Simulation summary

HSE06 hybrid DFT run on TaHfSi, (100) thin film, about 11 Å thick (on the ordered crystal's own axes), with Nb for the outermost Ta finished: electronic DOS in a window of about ±0.2 eV centered on the Fermi energy = 0.571 states/eV per atom
DD-RSH-CAM run on zincblende cadmium telluride finished: calculated maximum gap around the Fermi energy = 1.888 eV, calculated HOMO-LUMO energy gap ΔE_HL = 1.888 eV [lab value: band gap = 1.45 eV (bulk)]
vdW-DF-cx run on Mn5Os (P1) finished: electronic DOS in a window of about ±0.4 eV centered on the Fermi energy = 1.284 states/eV per atom
HSE12s run on NiCo2Fe2 (R3m), (11-20) face, 3.7 Å film finished: magnetic moment per atom = 2.40 μB/atom